First-principles data

monoclinic ScAgSO5 in C2/c, #15
functional: PBEsol
electron effective mass: 0.60 m_e